Simulation summary

compound & case & theory & quadrupole coupling eQVzz/h of ⁶⁹Ga [MHz] & field-gradient asymmetry η & net spin on the atom (in its Voronoi cell) [electrons] & net s spin on the atom (in its PAW sphere) [electrons] & net p spin on the atom (in its PAW sphere) [electrons] & net d spin on the atom (in its PAW sphere) [electrons] \\
\hline
gallium(III) nitride & point defect Hg$_{Ga}$, charge +1, spin 1, about Cs symmetry, nucleus: Ga with 4 N at 1.93 to 1.97 Å, 1.97 Å from the atom with the most spin & HSE06 hybrid DFT & 15.6 & 0.32 & -0.003 & -0.004 & -0.007 & 0.008 \\